## SiO2(101) (α-cristobalite, 4.9 single silanols/nm²), gain peak (mostly the Si-O stretch of O bonded to Hf and Si) in the infrared difference spectrum (after less before, reacting groups only, field normal to the surface, 20 cm-1 line width) of the step O-H* + Hf(MeCp)2Me(OMe) → O-Hf(MeCp)Me(OMe)* + MeCpH, 1.6 nm² cell
r²SCAN+rVV10 results
remark: not checked against measurements; the product may have lower forms
integrated absorption intensity A gained per cell, as for one IR line of equal height: 400 km/mol

## otherwise H-covered Si(111), gain peak (mostly the Si-H stretch of SiH bonded to three Si) in the infrared difference spectrum (after less before, reacting groups only, field normal to the surface, 20 cm-1 line width) of the step GeH4(g) → GeH3* + H* (at two neighbouring top atoms (bare Si and bare Si)), 1.2 nm² cell
r²SCAN+rVV10 results
remark: not checked against measurements; the product may have lower forms
integrated absorption intensity A gained per cell, as for one IR line of equal height: 13 km/mol